Calculated properties

Compound	Space group	System	Theory	Remark	Result
monoclinic HfO$_2$	-	$\mathrm{B_{i}}$ center, charge -2, spin 1/2, about C1 symmetry, nucleus: Hf with 7 O at 2.02 to 2.40 Å and 1 B at 2.66 Å, 2.66 Å from the atom with the most spin	DD-PBE0 on HSE06 geometries	this charge is never the stable one	∫(ρ↑ − ρ↓) dV over the atom's Voronoi cell 0.032 electrons
C-substituted InP (F-43m, 1.56% C occupancy on the P site, 3.1×10²⁰ cm⁻³)	-	charge-neutral periodic doping, cell fixed to the undoped r2SCAN+rVV10 lattice, dopant site symmetry -43m	r2SCAN	not checked against measurements	interatomic distance from C averaged over its first nearest neighbors (1NN) 2.222 Å; displacement of the C atom from its ideal lattice site 0.00 Å; mean radius R$_1$ of the replaced atom's first coordination shell in the dopant-free host 2.549 Å
clean (100)-oriented TiN surface	-	reaction RuCp2 → C10H9Ru* + H* (by C-H scission, with the H going to the surface's N; RuCp2 = bis(cyclopentadienyl)ruthenium) at a full inhibitor layer of bis(dimethylamino)dimethylsilane (bound by SiMe2(NMe2)2 → SiC4H12N* + C2H6N*; 1.1 per nm²), A = 1.78 nm² per cell	r2SCAN+rVV10	not checked against measurements	transition-state energy relative to the separated reactants 0.90 eV; E$_{TS}$(inhibited) − E$_{TS}$(uninhibited), each at its best site 0.67 eV; reaction energy from the separated reactants to the adsorbed products 0.56 eV
an interstitial O2 molecule in amorphous In-Ga-Zn oxide (In:Ga:Zn = 2:1:1)	-	at a site beside a void where it rests at charge 0 as a triplet O2 molecule, with O bonded to no metal, and O bonded to Zn at 2.38 Å, In at 2.63 Å	HISS	a learned potential made the glass; not checked against measurements, and a related check on crystals missed; one site in one model	effective correlation energy U -0.36 eV
LiF (100)	-	reaction Li(CO)* + F* → Li vacancy + LiF(CO)(g) at a top Li atom (originally bonded to 5 F), surface area of 1.18 nm² per cell	r2SCAN+rVV10	not checked against measurements	desorption energy of the etching product 3.94 eV
monocation [VO(C$_2$H$_5$NO$_2$)(OH)$_2$(H$_2$O)$_2$]⁺ in water solution	-	distorted octahedral, singlet, ligand bound by 1 carboxyl O, protonated at amine N; ligand, in any protonation state: glycinate	B3LYP-D4/C-PCM with no outer waters	-	maximum harmonic frequency ω$_{max}$ 3839 cm^-1
aqueous cleavage of the B-O bond of [B(OH)F2-OSiH3]⁻ (a cluster model of borosilicate glass) by acid hydrolysis with H3O⁺	-	extra explicit H2O: 3, etchant: 1 mol/L, mechanism: dissociative	ωB97M-V/SMD//B3LYP-D4	this method missed its lab check	electronic energy change on forming the reactant complex from the isolated reactants -66.1 kJ mol⁻¹; electronic energy of the first transition state relative to the separated reactants (B-O breaks) -9.4 kJ/mol; electronic energy of the intermediate relative to the separated reactants (with the bond broken and nothing in its place) -12.4 kJ/mol; electronic energy of the exit-channel complex relative to the separated-reactant asymptote -51.5 kJ mol⁻¹
amorphous indium-gallium oxide (2:1 In:Ga)	-	O atom (bonded to 3 In and 1 Ga; 3.15 Å from the defect) at an O vacancy (charge +2; the missing O was bonded to 1 In and 2 Ga; nearest metals Ga at 2.3 Å, Ga at 2.4 Å, In at 2.4 Å, Ga at 3.1 Å and Ga at 3.1 Å)	HSE06 on r2SCAN geometries	such values missed their lab check; a learned potential made the glass; the structure isn't a minimum in HSE06; includes a lasting rearrangement of the glass	nuclear quadrupole coupling constant C_Q of ¹⁷O 2.32 MHz
loss of one Sc atom from Sc(OH) to give OH in the gas phase	-	-	r2SCAN-D4//ωB97X-D3(BJ)	not checked against measurements	D_0 5.13 eV
short-circuited Pt(001)/BaTiO$_3$(001)/Pt(001) capacitor with a tetragonal P4mm film	-	abrupt interfaces, fcc Pt metal strained to match a single-domain, BaO-terminated film of 17 cation planes, biaxial film strain -1%	r2SCAN+rVV10	not checked against measurements	P$_z$(film center)/P$_z$(bulk) 109 %
gas-phase reaction Al(N(CH3)2)2(hfac) → Al(N(CH3)2)2 + hfac	-	hfac: hexafluoroacetylacetonate	a collision-limit estimate on CCSD(T)//PBE0-D3(BJ) with Lindemann falloff	not checked against measurements	log10(k$_{max}$ / s⁻¹) at 300 °C in 100 Pa N$_2$, with k$_{max}$ an upper bound on the rate constant -30.0
Ga1 N1	-	$\mathrm{Ge_{Ga}}$-$\mathrm{H_{i}}$, overall spin moment 0 μB when the defect charge is +2, 1 μB when it is +1, metastable arrangement when it is +2	r2SCAN	one charge is never the lowest (negative U); the pair isn't bound at some charges; from an extrapolated curve; such barriers missed their lab check, and real ones can be far lower	classical electron-capture energy barrier from the crossing of the configuration-coordinate curves, initial charge +2 0.14 eV; Marcus activation energy for electron capture by the defect in charge state +2 0.07 eV; Marcus activation energy for hole capture by the defect in charge state +1 0.01 eV
Ru	P6$_3$/mmc	Sn replacing Ru at the coherent twin interface with (10$\bar{1}$2) twin plane	r2SCAN	not checked against measurements; the reference site may not be converged	segregation energy at the smaller site in the fault plane (negative = bound) -0.069 eV; ΔE$_{seg}$ (most favorable site near the fault, negative = segregation favored) -0.476 eV
cubic diamond (C)	-	$\mathrm{Rh_{C}}$ center, in the q = +1 charge state	r2SCAN	-	Rh-C bond length (4 nearest C atoms) 1.82 Å; Rh–C stretching force constant for the 4 nearest C neighbors 28.8 eV/Å²
gas-phase dissociation AlMe(OH)2 → Al(OH)2 + CH3	-	-	PBE0-D3(BJ)//ωB97X-D3(BJ)	not checked against measurements	D_0 3.45 eV
Zn impurity in a Σ3 [1$\bar{1}$0](112) symmetric tilt boundary of FCC Cu	-	substituted for Cu, areal solute concentration 6.39 atoms/nm²	r2SCAN + Landauer transport	this method missed its lab check on pure metals' clean boundaries; may not be converged	solute contribution to the specific grain boundary resistance 0.055 fΩ m²; RA 0.160 fΩ m²; mean electron reflection probability 15.3 %; Landauer conductance per unit area 0.9553 ×10¹⁵ S/m²